NbCr<sub>3</sub>C<sub>4</sub> [C2/m] was studied in DFT-PBE, where its shortest interatomic distance equals 1.933 Å. RuNi [C2/m] was studied in DFT (LDA), where its shortest interatomic distance equals 2.500 Å. Within DFT-PBE, Cu3In2AlO6 [C2/m] is found to have a shortest interatomic distance of 1.848 Å. Ni3Al4 [C2/m] was studied in DFT-PBEsol, where its shortest interatomic distance equals 2.412 Å. Within DFT-PBE, MoP<sub>2</sub> [C2/m] is found to have a shortest interatomic distance of 2.211 Å. ZrTiO<sub>4</sub> [C2/m] was studied in DFT-PBEsol, where its shortest interatomic distance equals 1.820 Å. Within DFT-PBE, Cs<sub>4</sub>NF [C2/m] is found to have a shortest interatomic distance of 2.854 Å. Within DFT-PBE, Sc<sub>3</sub>InN<sub>4</sub> [P2<sub>1</sub>/m] is found to have a shortest interatomic distance of 2.215 Å. Within DFT-PBEsol, GaPb2Sn2 [P2/c] is found to have a shortest interatomic distance of 2.880 Å. GaAl<sub>5</sub> [C2/m] was studied in DFT-PBEsol, where its shortest interatomic distance equals 2.792 Å. Sn<sub>5</sub>Sb [Cm] was studied in DFT-PBE, where its shortest interatomic distance equals 3.062 Å. Within DFT-PBEsol, Sr<sub>2</sub>CN<sub>2</sub>Cl<sub>2</sub> [C2/m] is found to have a shortest interatomic distance of 1.236 Å. Within DFT-PBEsol, Si2C3 [C2/m] is found to have a shortest interatomic distance of 1.601 Å. a LaCo<sub>2</sub>Ge<sub>2</sub>(101) slab [I4/mmm] (film thickness 11.4 Å) was studied in DFT-PBE (remark: doubtful), where its shortest interatomic distance equals 2.226 Å. Within DFT-PBE, MnSb<sub>4</sub> [C2/m] is found to have a shortest interatomic distance of 2.610 Å. CuAl<sub>3</sub> [C2/m] was studied in DFT-PBEsol, where its shortest interatomic distance equals 2.646 Å. Within DFT-PBE, HfZrO4 [P21/c] is found to have a shortest interatomic distance of 2.100 Å. Within DFT-PBEsol, Sc<sub>3</sub>Ga<sub>2</sub>N<sub>5</sub> [C2/m] is found to have a shortest interatomic distance of 2.126 Å. La4S5O [Cm] was studied in DFT-PBE, where its shortest interatomic distance equals 2.228 Å. Within DFT-r2SCAN, Co<sub>3</sub>Ni<sub>2</sub>Si<sub>10</sub> [C2/m] is found to have a shortest interatomic distance of 2.272 Å. Fe<sub>2</sub>Co<sub>4</sub>Ni [C2/m] was studied in DFT-PBEsol, where its shortest interatomic distance equals 2.435 Å. β-SbO<sub>2</sub> [C2/c] was studied in DFT-r2SCAN, where its shortest interatomic distance equals 1.971 Å. Within DFT-PBEsol, B<sub>4</sub>N<sub>3</sub>P [Cm] is found to have a shortest interatomic distance of 1.574 Å. Co<sub>3</sub>Al<sub>4</sub> [Cm] was studied in DFT-PBEsol, where its shortest interatomic distance equals 2.371 Å.